{"formula": "tetragonal germanium(IV) oxide", "case": "substitutional As impurity at the Ge site (As_{Ge}), q = +1, defect density 1×10²⁰ cm⁻³, without phonon-carrier scattering, orientational average", "xc": "r2SCAN + T-matrix and Boltzmann transport", "remark": "this method missed its lab check on dopants that give free carriers; the defect's scattering is probably a little low; the change in the bonds probably reaches beyond the atoms calculated", "reduction in lattice thermal conductivity at room temperature [%]": 3.7, "300 K thermal resistivity rise due to defects [m K/kW]": 0.73}
{"formula": "a-InGaZnO4 obtained at a quenching rate of 270 K ps⁻¹", "case": "O atom (bonded to 2 Ga and 1 Zn; 3.01 Å from the defect) at an O vacancy holding one H (charge -1; as H on metal; the missing O was bonded to 2 In and 1 Ga; nearest metals Zn at 1.7 Å, In at 2.0 Å, In at 2.5 Å, Zn at 3.0 Å and Ga at 3.5 Å)", "xc": "r²SCAN", "remark": "not checked against measurements; a learned potential made the glass; it may ionize in a larger cell; metals trap two of the electrons, and in HSE06 such forms are almost never as stable as charge +1; without the cell's charged background, about 0.2 eV higher per unit of positive charge; with the core hole its sign may differ", "initial-state chemical shift of the O 1s binding energy from its mean in the defect-free film [eV]": -0.11, "ΔEB(O 1s, initial state) with respect to the same site in the defect-free cell [eV]": -0.14}
{"formula": "gas-phase reaction Si(OH)(OtBu)3 + NH3 → Si(NH2)(OH)(OtBu)2 + tBuOH", "xc": "PBE0-D3(BJ)", "modulus of the imaginary harmonic frequency of the transition structure [1/cm]": 741, "length of the N-H bond being cleaved at the first-order saddle point [angstrom]": 1.164, "length of the Si-O bond being cleaved at the first-order saddle point [angstrom]": 2.137, "dTS(O-H), forming bond [angstrom]": 1.333, "dTS(Si-N), forming bond [angstrom]": 1.857}
{"formula": "α-cristobalite SiO2(101) with 4.9 single Si-OH groups per nm²", "case": "reaction O-AlMe(OiPr)* + H → O-AlMe* + iPrOH (ligand's removal by a hydrogen atom; following O-H* + AlMe2(OiPr) → O-AlMe(OiPr)* + CH4; the grafted Al is bonded to one O and one OH of the surface), 1.63 nm² simulation cell", "xc": "transition-state theory on rev-vdW-DF2//r2SCAN+rVV10", "remark": "not checked against measurements; the products lie above the transition state", "log10(rate/s⁻¹) per free site from the gas at 1 Torr, 100 °C": -5.3, "log10(rate/s⁻¹) per free site from the gas at 1 Torr, 200 °C": -3.0, "log10(rate/s⁻¹) per free site from the gas at 1 Torr, 300 °C": -1.6, "log10(rate/s⁻¹) per free site from the gas at 1 Torr, 400 °C": -0.6}
{"formula": "gas-phase reaction e + SnHF2 → SnF2 + H⁺ + 2e", "xc": "PBE0-D3(BJ)//ωB97X-D3(BJ)", "remark": "not checked against measurements", "Eth (thermochemical, 0 K) [eV]": 14.46}
{"formula": "gas-phase oxidative addition Mo(CH2CHCH2)Cp(CO) + HCl → MoH(CH2CHCH2)CpCl(CO)", "xc": "ωB97X-D3(BJ)", "remark": "a species has a lower, rearranged form", "Cl···H distance for the cleaved bond in the product [angstrom]": 2.54, "Mayer bond index for the cleaved Cl-H bond in the product": 0.00, "distance between the newly bonded Mo and Cl atoms in the product [angstrom]": 2.45, "Mayer bond index for the Mo-Cl bond formed in the product": 0.94, "distance between the newly bonded Mo and H atoms in the product [angstrom]": 1.72, "Mayer bond index for the Mo-H bond formed in the product": 0.56}
{"formula": "gaseous PH3⁺", "case": "doublet, cation of: phosphine", "xc": "ωB97X-D3(BJ)", "r(P-H) (center to ligand) [angstrom]": 1.402, "θ_H-P-H [°]": 113}
{"formula": "an isolated pair of neutral Tc and W atoms", "case": "lowest electronic state found, head-on collision, by centre-of-mass energy", "xc": "scalar-relativistic Hartree-Fock", "remark": "not checked against measurements; lacks spin-orbit coupling, which matters here", "minimum internuclear distance at a collision energy of 3 eV [angstrom]": 1.945, "minimum internuclear distance at a collision energy of 10 eV [angstrom]": 1.642, "minimum internuclear distance at a collision energy of 30 eV [angstrom]": 1.401, "minimum internuclear distance at a collision energy of 100 eV [angstrom]": 1.158}